- Mg3Cd4S4Se3 [P1], neutral S vacancy (next to 1 Cd and 3 Mg), 28-atom cell: r2SCAN0 computed widest gap near the Fermi level 3.149 eV, computed gap between filled and empty levels 3.149 eV
- HfTi5N4O6 [Cm], Zr substituting for Ti (site 2 of 5), 1 in 15: DD-RSH-CAM computed widest gap near the Fermi level 3.572 eV, computed gap between filled and empty levels 3.572 eV
- Ba₃ZrTi₂O₉ (barium zirconium titanium oxide) [P3̄m1, No. 164]: HSE06 computed widest gap near the Fermi level 3.595 eV, computed gap between filled and empty levels 3.595 eV
- B20 CoSi [P2₁3, No. 198]: HSE06 computed widest gap near the Fermi level 0.211 eV, computed gap between filled and empty levels 0.000 eV
- ordered In₀.₂₅Al₀.₇₅P₀.₂₅As₀.₇₅ [Pm, No. 6]: HSE06 computed widest gap near the Fermi level 2.033 eV, computed gap between filled and empty levels 2.033 eV
- ordered Ga₀.₅Al₀.₅Te₀.₃₇₅Se₀.₆₂₅ [P3m1, No. 156], neutral Te vacancy (V_Te) (site 1 of 3), 48-atom supercell: HSE06+D3(BJ) computed widest gap near the Fermi level 1.116 eV, computed gap between filled and empty levels 1.116 eV
- hexagonal GaYO₃ [P6₃cm, No. 185], Se substituting for Ga (Se_Ga), site fraction 1/6: HLE17 (remark: doubtful) computed widest gap near the Fermi level 1.498 eV
- ZrOTe [P4/nmm, No. 129]: HSE06+D3(BJ) computed widest gap near the Fermi level 1.332 eV, computed gap between filled and empty levels 1.332 eV
- NaMoTl₂F₆ (sodium molybdenum thallium fluoride) [Fm3̄m, No. 225]: DD-r2SCANH computed widest gap near the Fermi level 4.689 eV, computed gap between filled and empty levels 4.689 eV, largest spin moment on one atom 2.020 μB
- Sr₄SnO₆ (strontium tin oxide) [R3̄c, No. 167], Sb substituting for Sn (Sb_Sn), site fraction 1/4: HSE06 (remark: doubtful: the cell isn't fully relaxed) computed widest gap near the Fermi level 3.362 eV, computed gap between filled and empty levels 0.639 eV, net spin moment of the cell 1 μB, largest spin moment on one atom 0.196 μB
- ordered Sc₀.₇₅In₀.₁₂₅Al₀.₁₂₅N [P4̄2m, No. 111], neutral Sc vacancy (V_Sc) (site 2 of 3), 32-atom supercell: PBE0-1/3 (remark: doubtful: the cell, or its vacuum, may be too small for this result) computed widest gap near the Fermi level 1.025 eV
- Sr2PbO4-type SnCd₂O₄: evGW@r2SCAN computed widest gap near the Fermi level 1.915 eV, computed gap between filled and empty levels 1.915 eV
- Ra2ScSbO6 [Fm-3m], Se substituting for O, 4.17% Se: DD-RSH-CAM computed widest gap near the Fermi level 4.929 eV, computed gap between filled and empty levels 4.929 eV
- MgZn7O8 [C2/m], neutral O vacancy (site 1 of 4), 48-atom cell: HSE06 computed widest gap near the Fermi level 1.898 eV, computed gap between filled and empty levels 1.898 eV
- KHTe [P1, No. 1], Se substituting for Te (Se_Te) (3-fold site), dopant: Se, 25%: PBEsol computed widest gap near the Fermi level 0.261 eV, computed gap between filled and empty levels 0.261 eV
- Zr₂Sn₃S₁₀ (zirconium tin sulfide) [P3̄m1, No. 164]: RS-DDH computed widest gap near the Fermi level 1.898 eV, computed gap between filled and empty levels 1.898 eV
- NaScIn₂Cl₆ (sodium scandium indium chloride) [R3, No. 146]: DD-RSH-CAM computed widest gap near the Fermi level 5.383 eV, computed gap between filled and empty levels 5.383 eV
- Si₆CGe₅ [C222, No. 21], neutral interstitial O (Oᵢ), 24-atom supercell: r2SCANh computed widest gap near the Fermi level 0.939 eV, computed gap between filled and empty levels 0.939 eV
- Ca₂CrNbO₆ (calcium chromium niobium oxide) [P2₁/c, No. 14], neutral Cr vacancy (V_Cr), 40-atom supercell: HISS (remark: not the ground state) computed widest gap near the Fermi level 2.649 eV, computed gap between filled and empty levels 2.649 eV, net spin moment of the cell 6 μB, largest spin moment on one atom 1.796 μB
- VIn₇Se₈ (vanadium indium selenide) [P6̄m2, No. 187], near configuration: OFR2 computed widest gap near the Fermi level 0.278 eV, computed gap between filled and empty levels 0.151 eV
- ordered In₀.₅Al₀.₅N [Pm, No. 6], C substituting for N (C_N) (site 2 of 8), dopant: C, 12.5%: HSE06 computed widest gap near the Fermi level 0.317 eV, computed gap between filled and empty levels 0.000 eV; vs observed: In0.5Al0.5N (alloy, wurtzite, P63mc): optical gap = 2.56 eV (film, sputtered on sapphire, degenerate n-type 10^20-10^21 cm-3, Burstein-Moss shifted)
- ZnAl₂SnN₄ (zinc aluminum tin nitride) [Pm, No. 6], neutral Al vacancy (V_Al) (site 2 of 2), 32-atom supercell: DD-RSH-CAM computed widest gap near the Fermi level 0.969 eV, computed gap between filled and empty levels 0.594 eV, net spin moment of the cell 3 μB, largest spin moment on one atom 0.704 μB
- ordered In₀.₅Al₀.₅P₀.₂₅As₀.₇₅ [Amm2, No. 38]: r2SCAN+rVV10 computed widest gap near the Fermi level 1.349 eV, computed gap between filled and empty levels 1.349 eV
- CaMgS2O8 [P-3m1], Au substituting for Mg, 1 in 6: PBEsol+U computed widest gap near the Fermi level 3.807 eV, computed gap between filled and empty levels 0.000 eV
- GeSb₂Te₄ [R3m, No. 160]: HSE06 computed widest gap near the Fermi level 0.415 eV, computed gap between filled and empty levels 0.415 eV
- ZnO (zinc oxide) [I4cm, No. 108], Mg substituting for Zn (Mg_Zn), site fraction 1/16: PBEsol computed widest gap near the Fermi level 1.046 eV, computed gap between filled and empty levels 1.046 eV; vs observed: undoped ZnO (phase not stated): band gap = 3.2 eV (probably optical gap)
- ZrSn4S4Se6 [P3m1], neutral S vacancy (site 3 of 4), 45-atom cell: DD-r2SCANH computed widest gap near the Fermi level 1.361 eV, computed gap between filled and empty levels 1.361 eV
- AuCoS₂ (gold cobalt sulfide) [R3̄m, No. 166], Ni substituting for Co (Ni_Co), site fraction 1/7: MN15 computed widest gap near the Fermi level 2.148 eV, computed gap between filled and empty levels 2.148 eV, net spin moment of the cell 1 μB, largest spin moment on one atom 0.239 μB
- MgPb₄Se₅ (magnesium lead selenide) [C2/m, No. 12], neutral Se-on-Pb antisite defect (Se_Pb) (site 1 of 2), 30-atom supercell: r2SCAN0 computed widest gap near the Fermi level 1.574 eV, computed gap between filled and empty levels 1.574 eV
- ordered Rb₀.₅K₀.₅CdAs [P4mm, No. 99]: HSE06 computed widest gap near the Fermi level 0.785 eV, computed gap between filled and empty levels 0.785 eV
- In2GaP2As [Cm], neutral As-on-In antisite (next to 1 As and 3 P), 36-atom cell: r2SCAN+D3(BJ)-ATM computed widest gap near the Fermi level 0.427 eV, computed gap between filled and empty levels 0.427 eV
- Tl₅Te₂Br [I4/mcm, No. 140], neutral Tl-on-Te antisite defect (Tl_Te), 32-atom supercell: LDA computed widest gap near the Fermi level 0.306 eV, computed gap between filled and empty levels 0.000 eV